Calculated properties

## hydroxylated m-HfO2(-111) with terminal and bridging OH coverages of 2.3 and 2.3 nm⁻², surface Hf atom (bonded to 6 O, and to N of the adsorbate; 1.8 Å below the adsorbate-free surface's top heavy atom) beside intact adsorbed HNMe2, adsorbed at a surface density of 0.76 × 10¹⁴ per cm²
HSE06 ΔSCF on r²SCAN+rVV10 geometries results
remark: its lab check passed, but had no case like this; less sure for a transition metal in a compound
Hf 4f7/2 core-level shift with respect to the substrate line: 0.15 eV

## net deposition reaction TiI4 (g) + 4⁄3 SiH3N(CH3)2 (g) -> TiSi (s) + 1⁄3 SiI4 (g) + 4⁄3 HN(CH3)2 (g) + 8⁄3 HI (g)
RPBE//rev-vdW-DF2 results
remark: this method missed its lab check, putting depositions too far uphill
electronic energy of reaction: 2.19 eV
reaction free energy ΔG(T = 200 °C, p_i = 1 bar for each gas): 1.05 eV
reaction free energy ΔG(T = 300 °C, p_i = 1 bar for each gas): 0.83 eV
reaction free energy ΔG(T = 400 °C, p_i = 1 bar for each gas): 0.60 eV

## dimerized Ge(100)-(2×1) slab with one Ge–OH and one Ge–H bond per dimer (all Ge–OH on the same side of the row), band of the O-H stretch of OH bonded to Ge (one mode per cell) at the reacting site after the step O-H* + SiMe3(NMe2) → O-SiMe3* + HNMe2, 1.3 nm² surface cell
r²SCAN+rVV10 results
remark: the product may have lower forms
harm. freq.: 3776 cm^-1
anharmonic wavenumber estimated from a Morse potential: 3589 cm^-1
harmonic frequency with H replaced by D: 2749 cm^-1

## W(110) (clean surface), (cyclopentadienyl)tris(dimethylamido)hafnium adsorbed on a full inhibitor layer of benzotriazole (bound by benzotriazole → C6H5N3*; 2.0 per nm²), surface cell area 1.48 nm²
rev-vdW-DF2//r²SCAN+rVV10 results
remark: not checked against measurements; the adsorbed precursor has a lower state, perhaps behind a barrier
adsorption energy for molecular (undissociated) adsorption, negative if favorable: -1.04 eV

## 1,2,4-triazole adsorbed on TiN(111), with a full layer of NH in the places of the next N, intact molecule, surface coverage 1.08 nm^-2
vdW-DF2 results
remark: not checked against measurements; an idealized termination
E_ads (negative for stable adsorption): -0.40 eV

## gas-phase dissociative electron attachment e⁻ + CH2tBu → CH3C(CH)(CH3)2⁻ + H, parent molecule: neopentyl radical
CCSD(T)//ωB97X-D3(BJ) results
remark: not checked against measurements
thermochemical threshold at 0 K: 3.91 eV

## initially clean anatase TiO2(101) after substitution of 1.7 O atoms per nm², each by 2 F, reaction O(surface) + F2(g) → 2 F(surface) + 1/2 O2(g), 1.16 nm² supercell
rev-vdW-DF2//r²SCAN+rVV10 results
remark: not checked against measurements
mean energy of reaction for building up this coverage from zero: -4.32 eV

## CH3CH2CH3 adsorbed on the Si-terminated Mo5Si3(110) surface
optB88-vdW//rev-vdW-DF2 results
remark: the same calculation in rev-vdW-DF2 missed its lab check on binding energies
ΔG of adsorption at 200 °C and a pressure of 10 Pa, harmonic adsorbate model: 0.65 eV
ΔG of adsorption at 300 °C and a pressure of 10 Pa, harmonic adsorbate model: 0.86 eV
ΔG of adsorption at 400 °C and a pressure of 10 Pa, harmonic adsorbate model: 1.07 eV

## dissociation of adsorbed Br2 to 2 adsorbed Br atoms on the Si termination of tetragonal MoSi2(112)
RPBE//rev-vdW-DF2 results
remark: not checked against measurements
ΔE_rxn (species adsorbed separately): -2.55 eV

## amorphous Si3N4 with 4.3 NH2 and 4.3 NH per nm², Mo(CO)6 adsorbed, 1.16 nm² cell
optB88-vdW//r²SCAN+rVV10 results
remark: not checked against measurements; one patch of a glass that a learned potential made; the slab has a lower form
adsorption energy for molecular (undissociated) adsorption, negative if favorable: -0.62 eV

## α-AlF3(01-12), five-coordinated site, reaction AlCl2* + F* + SiCl4(g) → AlCl3* + SiFCl3(g) at a top Al atom (originally bonded to 5 F), 1.92 nm² supercell
ωB97M-V//r²SCAN+rVV10 results
remark: not checked against measurements; a state may be metastable
reaction energy of the ligand's uptake: 1.16 eV

## gaseous AlI3, name: aluminium triiodide
CCSD(T)//ωB97X-D3(BJ) results
vertical ionization energy: 9.59 eV
adiabatic ionisation energy: 9.40 eV

## CuAl2 [I4/mcm], Cl trapped at a vacancy of Cu, Cl next to 4 Al and 2 Cu, one Al atom moved from its own site to a site of Cu
r²SCAN results
remark: rough, from a coarse k-mesh
defect relaxation volume: 21.8 Å^3

## α-quartz SiO2, nearest-neighbor As(Si)–F(i) pair, charge +1, spin 1/2, about C1 symmetry, nucleus: O with 1 As at 1.68 Å and 1 Si at 1.68 Å, 2.38 Å from the atom with the most spin
DD-PBE0 on HSE06 geometries results
¹⁷O A_iso: -2.51 MHz
uniaxial hyperfine constant b of the oxygen-17 nucleus (A∥ = a + 2b): -6.76 MHz
¹⁷O nuclear quadrupole coupling e²Qq/h: -9.66 MHz
net unpaired spin inside the atomic Voronoi polyhedron: 0.031 electrons

## first intermediate species in the splitting of the Sc–O linkage of Sc(OH)F(H2O)–OSc(OH)2(H2O) (a molecular cluster model of Sc2O3) by HCl attack in water, 3 further explicit waters, etchant at 1 mol/L, its parts already together, a path on which the metal first binds the new group; at this point: with the bond whole and a new group other than water on the metal
B3LYP-D4/C-PCM results
Sc–O(leaving group) distance: 2.117 angstrom
Sc-Cl bond length (entering group): 2.510 angstrom
∠(new bond, bond to LG): 165 degrees

## ZrB2 [P6/mmm], Co(i) migration
r²SCAN results
local magnetic moment on Co in the most stable configuration: 0.0 μ_B
defect relaxation volume in the ground state: 20.6 Å^3
shortest Co–B interatomic distance in the most stable configuration: 1.93 angstrom